DFT results

Compound, Symmetry, System, Method, Result
Ho11 In6 Si4, "I4/mmm, tetragonal", -, r2SCAN, ⟨V_Bader⟩(Ho) 18.5 Å^3; ⟨V_Bader⟩(In) 31.6 Å^3; ⟨V_Bader⟩(Si) 31.9 Å^3
Li4Dy3ScSe8, R-3m, -, r2SCAN, electron effective mass m* 0.63 mₑ
Lu7 Te1, "Cmcm, orthorhombic", -, r2SCAN, principal EFG component V_zz at the Te site -15.8 ×10²¹ V/m²; η_Q(Te) 0.49
K3Ag2HP4O14, P-1, -, r2SCAN, energy separation to the next valence band of the same spin 0.00 eV
Ag1 As3 Ba2 Pt4, "P-4m2, tetragonal", -, r2SCAN, optical absorption per unit volume of a small spherical particle in water between 400 and 700 nm 19 μm²/μm³; optical absorption per unit volume of a small spherical particle in water between 700 and 1350 nm 8.6 μm²/μm³
CsK4ReO6, C2/m, -, r2SCAN, energy separation ΔE to the next valence band 0.04 eV
N1 Nb4 Ni2, "Fd-3m, cubic", -, r2SCAN, shear modulus μ 112 GPa; Young's modulus E 290 GPa; Poisson's ratio 0.29; calculated density 8.59 g/cm³; bulk modulus 233 GPa; universal anisotropy 0.00
Ge1 O1 Rb1 S2 Tl1, "C2/m, monoclinic", -, r²SCAN+rVV10, density of states effective mass for electrons 2.0 mₑ; effective conduction band density of states (300 K) 7.1e+19 cm⁻³; energy offset of the second conduction band from the first 0.48 eV; effective mass of a hole (m*_h) 0.92 mₑ; m_dh* 2.9 mₑ; valence band effective density of states N_v at 300 K 1.2e+20 cm⁻³
salesite (Cu(IO3)(OH)), -, -, r²SCAN+rVV10, maximum local spin magnetic moment μ_spin within a sphere 0.67 μ_B; average spin splitting in the highest 1 eV of occupied states 0.021 eV; mean spin splitting ⟨ΔE_s⟩ of the empty bands (lowest 1 eV) 0.012 eV; relative energy of the lowest-lying non-altermagnetic spin structure (lowest altermagnet taken as zero) 0.6 meV per magnetic atom
Cu2 Pd5 Th1, "I4/mmm, tetragonal", -, r2SCAN, CIE L* 79; CIELAB a* 1; CIELAB b* 1; CIELAB chroma 1
W2Ga5, P4/mbm, -, r2SCAN, ⟨V_Bader⟩(W) 17.1 Å^3; ⟨V_Bader⟩(Ga) 15.4 Å^3
Hf4 Rh3 Ti1, "Pmmm, orthorhombic", -, r2SCAN, heat of formation -0.67 eV/atom
K4Cu3MgF12, Cmmm, -, r²SCAN+U, average volume per atom 13.0 A^3/atom
Ag1 La2 O1 P2, "C2/m, monoclinic", -, r2SCAN, shear modulus μ 36.0 GPa; Young's modulus E 94.5 GPa; Poisson's ratio 0.31; calculated density 6.05 g/cm³; bulk modulus 80.4 GPa; universal anisotropy 1.3
Fe1 Ge3 Nb4, "I4/mcm, tetragonal", -, r2SCAN, average volume per atom 15.9 A^3/atom
O11 P2 W2, "Pnnm, orthorhombic", -, r2SCAN, first-neighbor distance r(P–O) 1.50 angstrom; first-neighbor distance r(W–O) 1.69 angstrom
ScNiIrGa, I-4m2, -, r2SCAN, optical absorption per unit volume of a small spherical particle in water between 400 and 700 nm 17 μm²/μm³; optical absorption per unit volume of a small spherical particle in water between 700 and 1350 nm 4.2 μm²/μm³
Au5 Pt1, "C2/m, monoclinic", -, r2SCAN, calculated band gap with SOC 0.00 eV
Cl6 K1 Mg1 Ni1, "C2, monoclinic", -, r²SCAN+U+rVV10, heat of formation -1.48 eV/atom
SrPt5Si3, Cmcm, -, r2SCAN, Fermi-level density of states 0.33 per eV per atom
Br6 Mn1 Sc1 Tl1, "P-31c, trigonal", -, r²SCAN+U+rVV10 shifted to the HSE06 gap, long-wavelength index of refraction 1.96; clamped-ion dielectric permittivity ε(∞) 3.84; refractive index at a wavelength of 589 nm 2.03; Δn (long-wavelength limit) 0.003; optical anisotropy Δn (589 nm) 0.005; Abbe's number 19
In2 Mg1 O6 Ti1, "R3, rhombohedral", -, r2SCAN, incompressibility 164 GPa
Hf1 N1 Ti1 Zr2, "P4/mmm, tetragonal", -, r2SCAN, principal EFG component V_zz at the Hf site -34.4 ×10²¹ V/m²; η_Q(Hf) 0.00; modulus of the hafnium nuclear quadrupole coupling e²Qq/h 2805 MHz; highest ν_NQR(Hf) 601 MHz; principal EFG component V_zz at the Zr site -12.4 ×10²¹ V/m²; η_Q(Zr) 0.05
GdMo4C4, I4/m, -, r2SCAN, Gd 5d orbital occupancy per atom 2.0; Gd 4f orbital occupancy per atom 7.1; Gd 4f-band center vs. E_F (occupied states) -5.06 eV; Mo 4d orbital occupancy per atom 5.0; Mo 4d-band center vs. E_F (occupied states) -3.69 eV; C 2p orbital occupancy per atom 3.1
ZrBe2, P6/mmm, -, r2SCAN, calculated E_g 0.00 eV
Au1 Co1 Ir2 La6, "R3, rhombohedral", 193Ir Mössbauer resonance, r2SCAN, average Mössbauer isomer shift (IS) referenced to iridium metal 3.55 mm/s
ordered PbTe0.8Se0.2, "I4/mmm, tetragonal", -, r²SCAN+rVV10, energy separation ΔE to the next valence band 0.05 eV
thortveitite-type Mn2P2O7, "C2/m, monoclinic", -, r²SCAN+U, first-neighbor distance r(P–O) 1.52 angstrom; first-neighbor distance r(Mn–O) 2.14 angstrom
Fe4ZnGaC2, P-6m2, -, r2SCAN, unscreened plasma frequency 2.32 eV; rms Fermi velocity ⟨v_F²⟩^(1/2) 3.74 ×10⁵ m/s; ρ·λ 34.3 ×10⁻¹⁶ Ω m²; minimum plasma frequency 0.68 eV; maximum plasma energy ħω_p 2.81 eV; resistivity–mean free path product along the best axis 23.5 ×10⁻¹⁶ Ω m²
Bi2 F2 O1 S1, "Pmc2_1, orthorhombic", -, r²SCAN+rVV10, electron m* (∥ a) 0.37 mₑ; b-axis electron effective mass 1.2 mₑ; electron effective mass along [001] 2.1 mₑ
Nb1 Sc1 Ti2, "P4/mmm, tetragonal", -, r²SCAN + spin-orbit coupling, MAE/V -0.12 MJ/m³; MCA energy -0.030 meV per magnetic atom
Mg1 Np1 O6 Sr2, "P2_1/c, monoclinic", -, r2SCAN, magnitude of the spin contribution to the neptunium magnetic moment in the presence of SOC 0.94 μ_B